Calculated properties

* PtTe2 (platinum ditelluride) in #164, (10-10) biaxial strain, ε = -1%: r2SCAN+rVV10 electronic density of states near the Fermi level (within about 0.2 eV) 0.402 states/eV per atom
* CrGe3Y in #194, NSP calculation: WC electronic density of states near the Fermi level (within about 0.2 eV) 0.682 states/eV per atom
* AuCuTa6 in #200: PBE electronic density of states near the Fermi level (within about 0.2 eV) 1.386 states/eV per atom
* Si2Sn in #139, (110) biaxial strain, ε = -2.25%: r2SCAN electronic density of states near the Fermi level (within about 0.2 eV) 0.437 states/eV per atom, Fermi velocity averaged over the Fermi surface 13.18 10⁵ m/s, average in-plane stress (tensile positive) -3.716 GPa
* CHf5O4 in #166, at the lattice parameters of Hf5CN4: PBE electronic density of states near the Fermi level (within about 0.2 eV) 0.400 states/eV per atom
* C2WZr in #166: PBE electronic density of states near the Fermi level (within about 0.2 eV) 0.288 states/eV per atom, Fermi velocity averaged over the Fermi surface 5.919 10⁵ m/s
* TiNbCo4Al2 in Pmm2, -1% uniaxial strain along [001]: RPBE electronic density of states near the Fermi level (within about 0.2 eV) 0.914 states/eV per atom
* Cu2Zn in #139, (001) biaxial strain, ε = -1%: PBE electronic density of states near the Fermi level (within about 0.2 eV) 0.301 states/eV per atom, Fermi velocity averaged over the Fermi surface 10.71 10⁵ m/s, E_strained − E_unstrained 0.232 meV/atom, average in-plane stress (tensile positive) -0.476 GPa
* SbSe4Ta in #187, under biaxial strain of -3% in the (0001) plane, other dimensions fixed: rev-vdW-DF2 electronic density of states near the Fermi level (within about 0.2 eV) 0.659 states/eV per atom, E_strained − E_unstrained 22.40 meV/atom, average in-plane stress (tensile positive) -5.013 GPa
* PbSi5 in #156: PBEsol electronic density of states near the Fermi level (within about 0.2 eV) 0.159 states/eV per atom
* ordered Sn1.5Ge0.5C in #119, [110] axis strained uniaxially by +2%: PBE (remark: doubtful) electronic density of states near the Fermi level (within about 0.2 eV) 0.077 states/eV per atom
* Ge3C in P3m1, +2.4% biaxial strain in the (10-10) plane, other dimensions held: GFN1-xTB (tight binding) electronic density of states near the Fermi level (within about 0.2 eV) 0.094 states/eV per atom, E_strained − E_unstrained 14.22 meV/atom, average in-plane stress (tensile positive) 4.746 GPa
* Al2Rh in #123, at the lattice parameters of Al2Cu: SCAN electronic density of states near the Fermi level (within about 0.2 eV) 0.392 states/eV per atom, Fermi velocity averaged over the Fermi surface 7.884 10⁵ m/s
* MoO5W in #38, under biaxial strain of +3.6% in the (001) plane, other dimensions fixed: PBEsol electronic density of states near the Fermi level (within about 0.2 eV) 0.409 states/eV per atom, E_strained − E_unstrained 56.17 meV/atom, average in-plane stress (tensile positive) 17.76 GPa
* NiSi4Ti in #166, [1-100] axis strained uniaxially by -4.5%: PBEsol electronic density of states near the Fermi level (within about 0.2 eV) 0.339 states/eV per atom, E_strained − E_unstrained 14.20 meV/atom, uniaxial normal stress (compression negative) -6.686 GPa
* MoS2TaTe2 in #187, [0001] axis strained uniaxially by +1.6%: rev-vdW-DF2 electronic density of states near the Fermi level (within about 0.2 eV) 0.708 states/eV per atom, E_strained − E_unstrained 0.577 meV/atom, uniaxial normal stress (compression negative) 0.686 GPa
* CrFeLuO4 in #160: PBE electronic density of states near the Fermi level (within about 0.2 eV) 0.593 states/eV per atom, near-EF spin polarization -54.57 %, highest spin magnetic moment among all atomic sites 3.704 μ_B
* Ta3Hf2C5 in I4/mmm: r2SCAN electronic density of states near the Fermi level (within about 0.2 eV) 0.259 states/eV per atom
* H4Pb in #63: PBEsol electronic density of states near the Fermi level (within about 0.2 eV) 0.166 states/eV per atom
* half-Heusler AuMgSn, uniaxially strained by +2.4% along [110], zero transverse strain: PBEsol electronic density of states near the Fermi level (within about 0.2 eV) 0.349 states/eV per atom, Fermi velocity averaged over the Fermi surface 9.688 10⁵ m/s, E_strained − E_unstrained 4.932 meV/atom, uniaxial normal stress (compression negative) 2.866 GPa
* CoHfSi4 in #38, at a pressure of 4 GPa: PBE electronic density of states near the Fermi level (within about 0.2 eV) 0.510 states/eV per atom
* Pt4GeSi in P-6m2: r2SCAN electronic density of states near the Fermi level (within about 0.2 eV) 0.416 states/eV per atom
* CoMoSi in #216: PBE electronic density of states near the Fermi level (within about 0.2 eV) 1.471 states/eV per atom, Fermi velocity averaged over the Fermi surface 1.836 10⁵ m/s, near-EF spin polarization 11.00 %, highest spin magnetic moment among all atomic sites 0.096 μ_B
* PtSe6SnW in #156, at a pressure of 2 GPa: LDA (remark: doubtful) electronic density of states near the Fermi level (within about 0.2 eV) 0.204 states/eV per atom
* AsBiMnV in #156: r2SCAN electronic density of states near the Fermi level (within about 0.2 eV) 0.639 states/eV per atom, Fermi velocity averaged over the Fermi surface 3.035 10⁵ m/s, near-EF spin polarization 7.37 %, highest spin magnetic moment among all atomic sites 3.325 μ_B
* ordered ZrS0.5SeTe0.5, 2D form: WC (remark: doubtful) electronic density of states near the Fermi level (within about 0.2 eV) 0.107 states/eV per atom
* AgCu2Sn in #187: RPBE electronic density of states near the Fermi level (within about 0.2 eV) 0.338 states/eV per atom, Fermi velocity averaged over the Fermi surface 8.983 10⁵ m/s
* CeMg in #221: PW91 (remark: doubtful) electronic density of states near the Fermi level (within about 0.2 eV) 3.431 states/eV per atom
* CoGeNiSi in #26, [100] axis strained uniaxially by +1.5%: PBE electronic density of states near the Fermi level (within about 0.2 eV) 0.339 states/eV per atom, E_strained − E_unstrained 0.287 meV/atom, uniaxial normal stress (compression negative) 0.413 GPa
* TaAl3 (tantalum trialuminide) in #139: r2SCAN electronic density of states near the Fermi level (within about 0.2 eV) 0.362 states/eV per atom
* In2BiF in P4/nmm: PBE+D3 electronic density of states near the Fermi level (within about 0.2 eV) 0.272 states/eV per atom
* CSi7 in #6: LDA electronic density of states near the Fermi level (within about 0.2 eV) 0.084 states/eV per atom